First-principles data

| crystal | space group | system | functional | electron affinity [eV] |
|---|---|---|---|---|
| ordered Sc0.5Al0.5N | P3m1 | (11-20) facet, 10.0 Å thick layer | PBE | 2.1 |
| MgZnO2 | P3m1 | (11-20) surface, 9.8 Å film | HSE06@PBE | 3.3 |
| tungsten(IV) sulfide | - | nanosheet | PBE | 3.9 |
| bismuth orthotantalate | I4_1/amd | (110) facet, 7.9 Å thick layer | HSE06@PBE | 3.9 |